Computed values

MS-PBEl run on Y2Au2Zn2Hg (space group C2/m, no. 12) (remark: doubtful: it includes the strain energy of another functional's geometry) finished: ΔH_mix relative to Y2Au2Zn3 (C2/m) and Y2Au2Hg3 (C2/m) = -20.98 meV atom⁻¹